Calculated properties

At the HSE06 level, the yttrium–indium complex (Y(Hf)–In(Hf)) in m-hafnium(IV) oxide (charge -1, spin 1/2, about C1 symmetry, nucleus: Hf with 7 O at 2.03 to 2.24 Å, 2.13 Å from the atom with the most spin) (remark: this charge is never the stable one) shows a net spin on the atom (in its Voronoi cell) of -0.010 electrons, a net p spin on the atom (in its PAW sphere) of -0.001 electrons and a net d spin on the atom (in its PAW sphere) of -0.010 electrons.